Tl₄ThTe₄ (#12)
functional: DFT-r2SCAN
density: 7.50 g/cm³
energy above competing phases: 5 meV/atom
cohesive energy: 3.35 eV/atom

GdNi3ZnB (P6/mmm)
functional: DFT-r2SCAN
magnetic moment: 1.2 μB per atom

Pd₅SnSi (#123)
functional: DFT-r2SCAN
theoretical band gap: 0.0 eV

DyIr₃B₂ (#191)
functional: DFT-r2SCAN
density: 15.80 g/cm³
energy above competing phases: 5 meV/atom
states at Fermi level: 0.28 per eV per atom

TiSn₂O₆ (#65)
functional: DFT-r2SCAN
magnetic moment: 0.0 μB per atom

famatinite-type In₀.₇₅Ga₀.₂₅As
functional: r2SCAN+rVV10
shear modulus: 32 GPa
Young's modulus: 83 GPa

TiV2B4 (Immm), (001) surface
functional: DFT-r2SCAN
work function: 3.8 eV

pyrochlore Nd₂Sn₂O₇, ion: H, by: interstitial, directions: 1
functional: a learned potential (on structures that it relaxed and DFT didn't)
migration barrier for interstitial H along the easiest path, by a learned potential: 0.701 eV

Cu5Ge2 (Cmcm), (151) surface
functional: DFT-r2SCAN
work function: 4.8 eV

Mg6VO8 (Fm-3m)
functional: r2SCANh
formation energy: -2.9 eV per atom

ordered Zr₀.₇₅Ti₀.₂₅GeO₃ (#6), (100) surface
functional: DFT-r2SCAN
surface energy: 0.5 J/m²

Ba₂MgO₃ (#15)
functional: DFT-r2SCAN
formation energy: -2.8 eV per atom

Ca₂PbN₂ (#135)
functional: DFT-r2SCAN
volume: 18 Å³ per atom

CaCdSi2P4 (I-4)
functional: DFT-r2SCAN
magnetic moment: 0.0 μB per atom

Na₃Co₂SbO₆ (#12)
functional: DFT-r2SCAN
volume: 11 Å³ per atom

FePdF₆ (#148), (11-20) surface
functional: r2SCAN+U
surface energy: 0.6 J/m²